Formula	Space group	Case	Functional	Remark	Result
Au	Fm-3m, #225	vacancy-mediated calcium diffusion, on the Au sublattice, in a pair with one Au vacancy	PBEsol on r²SCAN geometries	the same calculation in r2SCAN missed its lab check on differences between solutes	Q with thermal equilibrium vacancies 1.15 eV; diffusion activation energy at constant vacancy concentration 0.49 eV
Ti2AlC	P6_3/mmc, #194	vacancy-mediated hafnium diffusion, on the Al sublattice, in a pair with one Al vacancy	optB86b-vdW on r²SCAN geometries	the same calculation in r2SCAN missed its lab check; an upper bound; diffusion in real samples may be far faster	activation energy of diffusion with equilibrium vacancies, referenced to bulk Al 3.93 eV
IrSi	Pnma, #62	vacancy-mediated palladium diffusion, at a Si lattice site with a paired Si vacancy, cell axes ordered b < a < c, rich limits bounded by the pure elements or by spontaneously forming vacancies, no competing compounds included	r2SCAN meta-GGA	this method missed its lab check; an upper bound; diffusion in real samples may be far faster	E_a for diffusion, equilibrium c_v, Ir-rich 2.36 eV; E_a for diffusion, equilibrium c_v, Si-rich 3.83 eV
Os	P63/mmc	Ir migration by the vacancy mechanism, on Os's site, paired with a vacancy of Os	RPBE on r²SCAN geometries	the same calculation in r2SCAN missed its lab check on differences between solutes	Q with thermal equilibrium vacancies 5.91 eV; diffusion activation energy at constant vacancy concentration 2.84 eV
CoSi2	Fm-3m, #225	vacancy-mediated nickel diffusion, starting pair Ni_Si–V_Si, lowest pair with Ni at Co's site, elemental or spontaneous-vacancy rich limits, no competing compounds	RPBE on r²SCAN geometries	the same calculation in r2SCAN missed its lab check; an upper bound; a lower path may be missing; diffusion in real samples may be far faster	E_a for diffusion, equilibrium c_v, Co-rich 2.66 eV; E_a for diffusion, equilibrium c_v, Si-rich 3.28 eV
HfN	Fm-3m, #225	vacancy-mediated tin diffusion, at a N lattice site with a paired N vacancy, rich limits bounded by the pure elements or by spontaneously forming vacancies, no competing compounds included	r2SCAN meta-GGA	this method missed its lab check; diffusion in real samples may be far faster	E_a for diffusion, equilibrium c_v, Hf-rich 2.74 eV; E_a for diffusion, equilibrium c_v, N-rich 3.62 eV
Ni2Al3	P-3m1, #164	vacancy-mediated germanium diffusion, starting pair Ge_Ni–V_Ni, lowest pair with Ge at Al's site, elemental or spontaneous-vacancy rich limits, no competing compounds	RPBE on r²SCAN geometries	the same calculation in r2SCAN missed its lab check; an upper bound; diffusion in real samples may be far faster	E_a for diffusion, equilibrium c_v, Ni-rich 4.22 eV; E_a for diffusion, equilibrium c_v, Al-rich 2.73 eV
NbSi2	P6222	Au migration by the vacancy mechanism, on Nb's site, paired with a vacancy of Nb, rich limits set by the pure elements or spontaneous vacancies, ignoring other compounds	r2SCAN meta-GGA	this method missed its lab check; an upper bound; diffusion in real samples may be far faster	E_a for diffusion, equilibrium c_v, Nb-rich 8.72 eV; E_a for diffusion, equilibrium c_v, Si-rich 7.12 eV